{"formula": "ZrNi2Al5", "sg": "I4/mmm", "case": "substitutional tungsten on the zirconium site, 1 out of 5", "xc": "M06-SX", "electronic DOS in a window of about ±0.4 eV centered on the Fermi energy [states/eV per atom]": 0.169}
{"formula": "NbAuAl", "sg": "P-6m2", "xc": "LDA", "electronic DOS in a window of about ±0.4 eV centered on the Fermi energy [states/eV per atom]": 0.651}
{"formula": "TaNb3Au2", "sg": "Imma", "xc": "PBEsol", "electronic DOS in a window of about ±0.4 eV centered on the Fermi energy [states/eV per atom]": 0.761, "Nb2Au–Ta2Au mixing energy (P4/nmm endmembers as reference) [meV per atom]": -0.897}
{"formula": "A15 V3Au", "sg": "Pm-3n", "xc": "M11-L", "electronic DOS in a window of about ±0.4 eV centered on the Fermi energy [states/eV per atom]": 1.357}
{"formula": "Pt4Zn3Ga", "sg": "Fmmm", "xc": "optPBE-vdW", "electronic DOS in a window of about ±0.4 eV centered on the Fermi energy [states/eV per atom]": 0.215}
{"formula": "L12-ordered CoPt3", "case": "substitutional manganese on the platinum site, 1 out of 24", "xc": "r2SCAN", "electronic DOS in a window of about ±0.4 eV centered on the Fermi energy [states/eV per atom]": 0.784, "spin polarization near the Fermi level [%]": -16.34, "net spin magnetization integrated over the cell [Bohr magnetons]": 28.07, "highest spin magnetic moment among all atomic sites [Bohr magnetons]": 3.980}
{"formula": "tetragonal SnO", "case": "substitutional lead on the tin site, 1 out of 16", "xc": "r2SCAN+rVV10+SOC", "electronic DOS in a window of about ±0.4 eV centered on the Fermi energy [states/eV per atom]": 0.039}
{"formula": "YSc2GaN", "sg": "P4/mmm", "case": "neutral boron in an interstitial position, supercell size: 30 atoms", "xc": "r2SCAN", "electronic DOS in a window of about ±0.4 eV centered on the Fermi energy [states/eV per atom]": 0.406}
{"formula": "LiBa3Ta2O9", "sg": "P-3m1", "case": "substitutional zirconium on the tantalum site, 1 out of 6", "xc": "HSE06", "remark": "doubtful: the cell isn't fully relaxed", "electronic DOS in a window of about ±0.4 eV centered on the Fermi energy [states/eV per atom]": 0.509}
{"formula": "La2Ni3IrGe4", "sg": "P4mm", "case": "neutral Ge-on-Ni antisite (5-fold site), 30-atom cell", "xc": "HSE12", "electronic DOS in a window of about ±0.4 eV centered on the Fermi energy [states/eV per atom]": 0.397}
{"formula": "Mn3FeSi4", "sg": "R3", "xc": "PBEsol", "electronic DOS in a window of about ±0.4 eV centered on the Fermi energy [states/eV per atom]": 0.824, "spin polarization near the Fermi level [%]": -20.67, "highest spin magnetic moment among all atomic sites [Bohr magnetons]": 0.785}
{"formula": "MgZrRh", "sg": "Pnma", "xc": "LDA", "electronic DOS in a window of about ±0.4 eV centered on the Fermi energy [states/eV per atom]": 0.625}
{"formula": "TaZn3", "sg": "P63/mmc", "xc": "HSE06", "electronic DOS in a window of about ±0.4 eV centered on the Fermi energy [states/eV per atom]": 0.255}
{"formula": "Pb2CdS2Se", "sg": "I4/mmm", "case": "substitutional aluminum on the lead site, 1 out of 10", "xc": "r2SCAN", "electronic DOS in a window of about ±0.4 eV centered on the Fermi energy [states/eV per atom]": 0.178}
{"formula": "HfTiN2", "sg": "I41/amd", "case": "neutral nitrogen vacancy, supercell size: 32 atoms", "xc": "OFR2", "electronic DOS in a window of about ±0.4 eV centered on the Fermi energy [states/eV per atom]": 0.404}
{"formula": "Hf3VFe8", "sg": "R3m", "xc": "r2SCAN", "remark": "doubtful", "electronic DOS in a window of about ±0.4 eV centered on the Fermi energy [states/eV per atom]": 0.654, "spin polarization near the Fermi level [%]": -27.08, "highest spin magnetic moment among all atomic sites [Bohr magnetons]": 2.505}
{"formula": "Au8AgIn2", "sg": "Immm", "case": "neutral silver self-interstitial, supercell size: 33 atoms", "xc": "EV93", "electronic DOS in a window of about ±0.4 eV centered on the Fermi energy [states/eV per atom]": 0.308}
{"formula": "WMo9Ge6", "sg": "C2", "xc": "vdW-DF-cx", "electronic DOS in a window of about ±0.4 eV centered on the Fermi energy [states/eV per atom]": 0.695}
{"formula": "Nb5Ir7", "sg": "Pmm2", "case": "substitutional silver on the iridium site (site 5 of 5), 1 out of 14", "xc": "HSEsol", "electronic DOS in a window of about ±0.4 eV centered on the Fermi energy [states/eV per atom]": 0.647}
{"formula": "Sc3Zn2Ga", "sg": "P-3m1", "xc": "optPBE-vdW", "electronic DOS in a window of about ±0.4 eV centered on the Fermi energy [states/eV per atom]": 0.748}
{"formula": "NbVW2", "sg": "F-43m", "case": "substitutional manganese on the vanadium site, 1 out of 8", "xc": "HISS", "electronic DOS in a window of about ±0.4 eV centered on the Fermi energy [states/eV per atom]": 0.647}
{"formula": "Hf3Zr2TiN6", "sg": "P-3m1", "case": "S substituting for N (site 2 of 3), 1 in 24", "xc": "MS1", "electronic DOS in a window of about ±0.4 eV centered on the Fermi energy [states/eV per atom]": 0.310}
{"formula": "Hf3Ru3Ge2Si", "sg": "P-62m", "xc": "MVS", "electronic DOS in a window of about ±0.4 eV centered on the Fermi energy [states/eV per atom]": 0.390}
{"formula": "MgZrAu6", "sg": "C2/m", "xc": "LDA", "electronic DOS in a window of about ±0.4 eV centered on the Fermi energy [states/eV per atom]": 0.367}
{"formula": "ZrTaW14", "sg": "Cmmm", "case": "neutral tungsten vacancy (site 3 of 6), supercell size: 32 atoms", "xc": "BEEF-vdW", "electronic DOS in a window of about ±0.4 eV centered on the Fermi energy [states/eV per atom]": 0.529}
{"formula": "HfZrZn4", "sg": "F-43m", "case": "neutral Zn-on-Zr antisite, 24-atom cell", "xc": "HISS", "electronic DOS in a window of about ±0.4 eV centered on the Fermi energy [states/eV per atom]": 0.554}
{"formula": "Ba3SrMg4", "sg": "P4/mmm", "case": "neutral hydrogen in an interstitial position, supercell size: 32 atoms", "xc": "r2SCAN", "electronic DOS in a window of about ±0.4 eV centered on the Fermi energy [states/eV per atom]": 0.890}
{"formula": "Nb2Co12P7", "sg": "P-6", "case": "neutral antisite cobalt on the phosphorus sublattice (next to 9 Co), supercell size: 42 atoms", "xc": "r2SCAN", "electronic DOS in a window of about ±0.4 eV centered on the Fermi energy [states/eV per atom]": 0.495, "spin polarization near the Fermi level [%]": 4.29, "net spin magnetization integrated over the cell [Bohr magnetons]": 18.33, "highest spin magnetic moment among all atomic sites [Bohr magnetons]": 1.988}
{"formula": "Sn3Si2", "sg": "Imm2", "xc": "LDA", "electronic DOS in a window of about ±0.4 eV centered on the Fermi energy [states/eV per atom]": 0.099}
{"formula": "Sc2HfP2", "sg": "P4/mbm", "case": "substitutional selenium on the phosphorus site, 1 out of 16", "xc": "r2SCAN", "electronic DOS in a window of about ±0.4 eV centered on the Fermi energy [states/eV per atom]": 0.646}
{"formula": "NbPdSi", "sg": "Pnma", "case": "substitutional lithium on the silicon site, Li doping level: 12.5%", "xc": "r2SCAN+rVV10", "electronic DOS in a window of about ±0.4 eV centered on the Fermi energy [states/eV per atom]": 0.503}
{"formula": "cubic Laves phase YbAl2", "xc": "BEEF-vdW", "electronic DOS in a window of about ±0.4 eV centered on the Fermi energy [states/eV per atom]": 0.470}